Computed values

Within DFT (r2SCAN), an O atom (bonded to 2 Ga; 2.83 Å from the defect) at interstitial H (charge -1; as H on metal; nearest metals Ga at 1.5 Å, Ga at 2.5 Å, Ga at 2.6 Å, Zn at 3.2 Å and Ga at 3.4 Å) in amorphous InGaZnO4 of low density (5.53 g/cm³) (remark: such values missed their lab check; a learned potential made the glass; usually not the lowest form at this charge; includes a lasting rearrangement of the glass) is found to have a quadrupole coupling C_Q of ¹⁷O of -6.71 MHz and a field-gradient asymmetry η of 0.37.